First-principles data

The reaction O-H* + SiH(NMe2)3 → O-SiH(NMe2)2* + HNMe2 (first ligand exchange) on hydroxylated wurtzite ZnO(10-10), with 3.0 terminal OH, 3.0 bridging OH and 3.0 H2O per nm² (1.34 nm² cell) was studied in rev-vdW-DF2//r2SCAN+rVV10 (remark: r2SCAN+rVV10 missed its lab check on barriers; a higher saddle may lie on the way; a lower path may exist; the by-product is still bonded), where its Ea,rev (from adsorbed products) equals 0.21 eV. a single aluminum adatom at the B-type step edge, with its triangular microfacet, on zinc (0001) was studied in r2SCAN+rVV10 (remark: this method missed its lab check on barriers; the adatom is metastable, as it's lower once it enters or rearranges the surface; probably depends on the cell's size), where its Ea for hopping on the upper terrace equals 0.099 eV and its Ehrlich–Schwoebel barrier for exchange (step-descent saddle energy minus terrace saddle energy) equals -0.082 eV. AlSb (F-43m) with a substitutional tin concentration of 1.1×10²¹ cm⁻³ (6.25% of the aluminum sublattice) (periodic array of neutral dopants, at the undoped r2SCAN+rVV10 lattice, no spin-orbit coupling) was studied in TASK on r2SCAN geometries (remark: not checked against measurements), where its energy of the L valley above the CBM (undoped) equals 0.373 eV and its conduction band energy at the Γ point with respect to the CBM in the pristine host equals 0.956 eV. An O atom (bonded to 1 H at 1.00 Å, 1 Zn at 1.97 Å, 1 Ga at 2.02 Å and 1 In at 2.35 Å; bonded to the added H; 1.6 Å into the amorphous In3GaZn2O8 from the interface) at an O vacancy with added H (charge +3; 0.9 Å into the amorphous In3GaZn2O8 from the interface) in a stack of a-Al2O3-coated a-In3GaZn2O8 was studied in PBEsol ΔSCF on HSE06 geometries (remark: atoms' shifts narrowly missed their lab check; one small model of the interface; includes a wider rearrangement of the stack; atoms move off their sites; the passivant doesn't stay bonded at the defect), where its EB(O 1s, with defect) − EB(O 1s, same atom without defect) equals 2.33 eV, its ΔEB^initial(O 1s) vs. the same atom without the defect equals 1.97 eV and its final-state contribution to the O 1s core-level shift relative to the same atom without the defect equals 0.36 eV. Within rev-vdW-DF2, the reaction Ir(EtCp)(chd)(g) → Ir(s) + cyclo[C(CHCH3)CHCHCHCH](g) + C6H6(g) + 3/2 H2(g) (chd: 1,3-cyclohexadiene) (remark: this method missed its lab check, putting depositions too far uphill) is found to have an electronic energy of reaction of 0.45 eV, a ΔG_rxn (200 °C, each gas at 1 bar) of -1.71 eV, a ΔG_rxn (300 °C, each gas at 1 bar) of -2.08 eV and a ΔG_rxn (400 °C, each gas at 1 bar) of -2.46 eV. Within G0W0@ωB97X-D3(BJ)//ωB97X-D3(BJ), gaseous Ta(NtBu)Cl (name: (tert-butylimido)chlorotantalum) (remark: not checked against measurements; spin-contaminated) is found to have a binding energy of the occupied level numbered 1 from the HOMO, degenerate sets counted once of 7.3 eV, a binding energy of the occupied level numbered 2 from the HOMO, degenerate sets counted once of 9.8 eV, a binding energy of the occupied level numbered 3 from the HOMO, degenerate sets counted once of 12.0 eV, a binding energy of the occupied level numbered 4 from the HOMO, degenerate sets counted once of 12.1 eV, a binding energy of the occupied level numbered 5 from the HOMO, degenerate sets counted once of 12.3 eV and a binding energy of the occupied level numbered 6 from the HOMO, degenerate sets counted once of 12.7 eV. The (C_Si–P_Si) defect complex in 4H-carborundum [P63mc, no. 186] (4H polytype, charge 0, spin 1/2, on the quasi-cubic site of Si and the quasi-cubic site of Si, about C1 symmetry, nucleus: Si with 4 C at 1.88 to 1.89 Å, 2.67 Å from the atom with the most spin) was studied in DD-PBE0 on HSE06 geometries (remark: this charge is never the stable one), where its Voronoi spin population of the atom equals 0.039 electrons. Within B3LYP-D4/C-PCM, aqueous-phase scission of the silicon–germanium bond in Si(OH)F2-GeH3 (a molecular model for SiGe) by the HF2⁻ ion (3 further explicit waters, etchant at 1 mol/L, associative path) (remark: this method missed its lab check; ωB97M-V's barriers for Ge and SiGe are far above those from measured etch rates) is found to have a Gibbs free energy rise ΔG (25 °C, between the two barrier-defining points of ωB97M-V) of 49.0 kJ/mol. the breaking of the Si-O bond in a cluster model of SiO2, Si(OH)F2-OSiH3, on reaction with H3PO4 in the aqueous phase (6 further explicit waters, etchant at 1 mol/L, associative path) was studied in ωB97M-V/SMD//B3LYP-D4 (remark: this method missed its lab check; the change with temperature is unreliable), where its Gibbs energy of activation at 80 °C taken as the largest increase from the reactants or any preceding minimum equals 68.8 kJ/mol, its log10 k (Eyring, per bond, k in s⁻¹, 80 °C, 1 M etchant) equals 2.7, its Gibbs energy of activation at 160 °C taken as the largest increase from the reactants or any preceding minimum equals 85.4 kJ/mol and its log10 k (Eyring, per bond, k in s⁻¹, 160 °C, 1 M etchant) equals 2.7. Within RPBE//r2SCAN+rVV10, the etch step *Zn + *OH + HF(g) → *Zn-F + H2O(g) (HF turning OH into H2O, with its F going to Zn; once the site has reacted with 1 HF) on adsorbate-free amorphous InGaZnO4 (1.16 nm² cell) (remark: not checked against measurements; a barrierless path may exist; one patch of a glass that a learned potential made; the saddle may be that of another motion) is found to have an Ea from the adsorbed state of 0.43 eV. A Si atom (bonded to 3 O at 1.58 to 1.79 Å and 1 N at 1.74 Å; 1.9 Å from the defect's centre; 1.0 Å into the amorphous SiO2 from the interface at the N face (000-1) of GaN) at an O vacancy (charge +2; 2.7 Å into the amorphous SiO2 from the interface at the N face (000-1) of GaN) in a stack of GaN with SiO2 films on its polar faces was studied in r2SCAN ΔSCF on HSE06 geometries (remark: atoms' shifts narrowly missed their lab check; one small model of the interface; the frozen core made Si's shifts 12% too large in test molecules), where its EB(Si 2p, with defect) − EB(Si 2p, same atom without defect) equals 1.67 eV. Within harmonic transition-state theory on rev-vdW-DF2, the reaction NH3* → NH2* + H* on Al/Co-terminated CoAl(110) precovered with 6.6 AlCl per nm² (0.91 nm² cell) (remark: this method missed its lab check on clean surfaces' barriers) is found to have a log10 of the forward rate coefficient in s⁻¹ at 200 °C of 2.8, a log10 of the forward rate coefficient in s⁻¹ at 300 °C of 4.5, a log10 of the forward rate coefficient in s⁻¹ at 400 °C of 5.6 and a log10 of the backward rate constant in site⁻¹ s⁻¹ at 300 °C and unit coverages of 1.8. Within HSE06, Hf on Si's site next to Mg on Si's site in beta-Si3N4 [P63/m] (in its lowest form at each charge) (remark: not checked against measurements) is found to have a formation energy relative to the unstrained crystal at -1.5% hydrostatic volume strain, defect charge 0 of 433 meV, a formation energy relative to the unstrained crystal at +1.5% hydrostatic volume strain, defect charge 0 of -438 meV, a strain-induced shift in formation energy under -2% in-plane biaxial strain on (001), charge state q = 0 of 1131 meV, a strain-induced shift in formation energy under +2% in-plane biaxial strain on (001), charge state q = 0 of -1308 meV, a change in defect formation energy at -1% strain under uniaxial stress along [100] for charge state 0, most favorable orientation of 95 meV and a change in defect formation energy at +1% strain under uniaxial stress along [100] for charge state 0, most favorable orientation of -317 meV. Within optB88-vdW//rev-vdW-DF2, the reaction SiH3CH3* → SiH2CH3* + H* on Co/Si-terminated CoSi(100) precovered with 3.2 Me-amd per nm² (1.56 nm² cell, Me-amd: N,N'-dimethylacetamidinate) (remark: the same calculation in rev-vdW-DF2 missed its lab check on clean surfaces' barriers; the layer rearranges into a lower form than its reference; the layer has a lower arrangement that the search missed) is found to have an ETS − E(separately adsorbed products) of 0.92 eV. The (As_N–P_N) defect complex in wurtzite gallium(III) nitride [P63mc, no. 186] (charge +1, spin 1/2, about C1 symmetry, nucleus: As with 4 Ga at 2.29 to 2.35 Å, part of the defect and with the most spin) was studied in r2SCAN on HSE06 geometries (remark: the isotropic part lacks core polarization; in a test radical the isotropic part was over 25% off the all-electron value), where its isotropic part of the ⁷⁵As hyperfine interaction equals 124 MHz and its b(⁷⁵As) (anisotropic hf term, A∥ = a + 2b) equals 122 MHz. The reaction Si-C + CH3OH → Si-OCH3 + H-C of one molecule with one Si-C bond in a-SiOCN containing 11 at.% H (Si40O40N18C10H14 cell) (at one 1.86 Å bond picked as typical, with the attacked Si bonded to 2 O, 1 N and 1 C, and the leaving C to 2 H and 2 Si at angles of 109°, 110° and 112° to the bond) was studied in r2SCAN+rVV10 (remark: the glass is a bond-switching model), where its zero-point vibrational energy correction for the pre-reactive complex with respect to the separated molecule and glass equals 0.05 eV and its zero-point energy correction to the transition-state energy relative to the free gas and the empty glass equals -0.07 eV. Within HSE06//r2SCAN+rVV10, the reaction O(g) → O(surface) on Ge(110) whose top Ge atoms each carry one H, after 17.7 O per nm² have adsorbed (1.36 nm² cell) (remark: r2SCAN+rVV10 missed its lab check on metals; a rebuilt layer, which a real surface needn't reach) is found to have a mean differential reaction energy over the range from zero to this coverage of -5.27 eV. Within RPBE on r2SCAN geometries, the recoil ejection of Mo from the surface of clean (100)-oriented molybdenum surface (kick 25° from the outward normal at a random open azimuth to the Mo atom, which has 9 Mo-Mo bonds to the surface and is outermost, 0.79 nm² cell at 0 K) (remark: the same calculation in r2SCAN missed its lab check on differences between elements' cohesive energies) is found to have a frozen-geometry removal energy E_rem of neutral Mo of 6.24 eV. H loss from CH3* to give CH2* and H* on the Al-terminated (110) facet of Al3Ti already carrying 12.1 C adatoms per nm² (1.4 nm² cell) was studied in optB88-vdW//rev-vdW-DF2 (remark: the same calculation in rev-vdW-DF2 missed its lab check on clean surfaces' barriers; the layer has a lower arrangement that the search missed; the surface itself rearranges; counts from the reactant's rearranged layer; the search may have missed a lower arrangement of the layer; may include a further rebuilding of the surface), where its transition-state energy relative to that on the clean surface, both referenced to the gas phase equals -0.40 eV. Within r2SCAN+rVV10, the reaction O-H* + InMe2(dmp) → O-InMe2* + NMe2Pr (first ligand exchange; dmp = 3-dimethylaminopropyl) on hydroxylated cubic bixbyite In2O3(111) with 3.4 bridging OH groups per nm² (1.78 nm² cell) (remark: a bond of the adsorbed molecule has already changed) is found to have a ZPE correction to the adsorption energy of the unreacted adsorbed state of -0.02 eV. Within r2SCAN with HSE06 band edges, the F_As defect in ordered Ga0.875Al0.125As [F-43m, no. 216] (an ordered alloy, on the 16e site with 1 Al + 3 Ga neighbours at a mean 2.45 Å, with the pure elements as reservoirs) (remark: not checked against measurements) is found to have an E_form (EF at midgap) of -1.27 eV and a thermodynamically stable charge state at EF = E_VBM + Eg/2 of 0.00 e. an orthorhombic (Pca2_1) HfO2(001) ferroelectric capacitor with Mo(110) electrodes at zero bias (8 cation planes thick, bcc Mo strained to fit the film, abrupt single-domain model, polarization counted from cubic fluorite, with 1/2 H added for each outermost cation at its top interface, polarized toward the top interface, planes counted from the interface that the polarization points away from) was studied in r2SCAN+rVV10 (remark: not checked against measurements), where its average cation Bader charge in cation layer 7 equals 2.65 e and its average cation Bader charge in cation layer 8 equals 2.36 e. Within r2SCAN+rVV10, the reaction Si-H + CH3OH → Si-OCH3 + H2 of one molecule with one Si-H bond in hydrogenated amorphous silicon carbide (a-SiC:H, 42 at.% H, Si40C44H60 cell) (at one 1.48 Å bond picked as typical, with the attacked Si bonded to 1 H and 3 C, and the leaving H to 1 Si, before the molecule comes) (remark: the glass is a bond-switching model) is found to have a QTAIM charge of the attacked Si center of 2.71 e and a partial charge (Bader) on the leaving H of -0.67 e. Within PBE0-D3(BJ)/SMD//B3LYP-D4, the aqueous cleavage of the Zn-Te bond of Zn(OH)(H2O)2-TeH (a cluster model of ZnTe) by H3PO4 (3 further explicit waters, etchant at 1 mol/L, a path on which the metal first binds the new group) (remark: this method missed its lab check; the metal has fewer neighbors than in many solids, so may react far more easily than its film; the metal may hold too few waters; ωB97M-V's barriers on metals are below measured ones) is found to have a Gibbs energy of activation at 25 °C taken as the largest increase from the reactants or any preceding minimum of 46.8 kJ/mol and a log10 k (Eyring, per bond, k in s⁻¹, 25 °C, 1 M etchant) of 4.6. aqueous-phase scission of the gallium–antimony bond in GaCl2(H2O)-SbH2 (a molecular model for GaSb) by the OH⁻ ion (3 further explicit waters, etchant at 1 mol/L, hydrolysis) was studied in ωB97M-V/C-PCM//B3LYP-D4 (remark: this method missed its lab check; includes the metal's uptake of water; the metal may hold too few waters), where its ΔG of the reactant complex vs. separated reactants (25 °C) equals -78.5 kJ/mol, its Gibbs free energy of the first transition state (Ga-O bond formation and Ga-Sb bond cleavage) relative to the separated reactants at 25 °C equals 9.7 kJ/mol, its free energy of the intermediate referenced to the isolated reactants, bond broken with no new group other than water on the metal, T = 25 °C equals -2.4 kJ/mol, its G_rel of the 2nd TS (H transfer, 25 °C, reference: reactants at infinite separation) equals 3.4 kJ/mol and its Gibbs free energy change from the separated reactants to the product complex at 25 °C equals -62.2 kJ/mol. Hf on Al's site next to interstitial H in θ-Al2O3 [C2/m] (charge +1, spin 1/2, on the Al site with 6 O at a mean 1.93 Å, about Cs symmetry) was studied in PBEsol on HSE06 geometries (remark: this charge is never the stable one), where its total aluminum spin population equals 0.12 electrons, its total hydrogen spin population equals 0.32 electrons, its total hafnium spin population equals 0.18 electrons and its total oxygen spin population equals 0.38 electrons. Within HSE06//r2SCAN+rVV10, Cr_1 on clean MgO(100) (remark: the same calculation in r2SCAN+rVV10 missed its lab check on barriers) is found to have an Ed (hopping, easiest direction) of 0.205 eV. Interstitial Au in ferroelectric LiTaO3 [R3c] was studied in DD-RSH-CAM (remark: a lower state may be missing; spin-orbit coupling matters here, and is left out; less sure for a partly filled d or f shell; a charge may not be stable; the guest may have taken a host atom's site; this method missed its lab check), where its (4+/3+) charge transition level above the VBM equals 2.55 eV and its (4+/3+) charge transition level below the CBM equals 3.99 eV. Within HSE06 on r2SCAN+rVV10 geometries, P-3m1 HfS2 doped with 1.7×10^21 cm^-3 As on S sites (5.56% substitution) (bulk layered crystal, periodic array of neutral dopants, at the undoped r2SCAN+rVV10 lattice, no spin-orbit coupling) (remark: not checked against measurements; the valence band edge is ill-defined) is found to have a theoretical mean energy of the lowest minority-spin impurity band in the gap above the valence band edge of 0.12 eV, a theoretical E_min(IB, minority spin) − E_VBM for the lowest in-gap impurity band of -0.15 eV, a theoretical upper band edge of the lowest minority-channel dopant band within the bandgap, referenced to the VBM of 0.32 eV, an occupation of the lowest in-gap minority-spin impurity band of 100 %, an As character of the lowest minority spin in-gap impurity band of 31 % and a neighbor-atom character around As of the lowest in-gap impurity band in the minority-spin channel of 19 %. A Ga atom (neighbours O at 1.87, 1.88, 1.90 and 1.92 Å; nearest metal Ga at 2.94 Å; 2.16 Å from the defect) at an O vacancy (charge +2; the missing O was bonded to 3 Ga; nearest metals Ga at 1.9 Å, Ga at 2.2 Å, Ga at 2.3 Å, Ga at 3.0 Å and Ga at 3.5 Å) in a-GaZnO (Ga:Zn = 5:1) was studied in LAK ΔSCF on r2SCAN geometries (remark: not checked against measurements; a learned potential made the glass; without the cell's charged background, about 0.2 eV higher per unit of positive charge), where its ΔBE(Ga 2p) relative to the Ga mean in the defect-free film equals 0.56 eV. Within r2SCAN+rVV10, initially clean Ru(10-10) after adsorption of 2.2 N atoms per nm² (0.92 nm² cell) (remark: from a provisional projection; r2SCAN+rVV10's magnetism here may be an artefact) is found to have a mean N-Ru ICOHP for added nitrogen bonded to 3 Ru of -4.96 eV and a mean N-Ru bond order (ICOBI) for added N bonded to 3 Ru of 0.76. Within PBEsol ΔSCF on r2SCAN+rVV10 geometries, a W atom (in F4HO2W; bonded to 4 F and O, and to O of the surface) of the adsorbed product of the step O-WF5* + H2O2 → O-WF4(OOH)* + HF (earlier: WF6 binds at O-H and loses F as HF) on α-cristobalite SiO2(101) slab with single (Q3) silanols at a coverage of 4.9 nm⁻² (coverage 0.61 per nm²) (remark: its lab check passed, but had no case like this; its calibration, in a metal, may not carry over; the product may have lower forms; less sure, as electrons probably drifted into a level that the hole pulls down; functionals disagree widely; less sure for a transition metal in a compound) is found to have a W 4f7/2 binding energy (referenced to the vacuum level of the adsorbate-free surface, calibrated to one measured line) of 42.25 eV.